## Al2Si2O7 (space group C2/c), Al vacancy defect, growth conditions most conducive to defect formation
r2SCAN with HSE06 band edges results
formation energy with Fermi level in mid gap: 3.58 eV

## verbeekite (PdSe2), neutral Pd vacancy defect, Pd-rich conditions
DFT-r2SCAN results
unrelaxed formation energy: 2.19 eV
change of net moment: 0.0 μB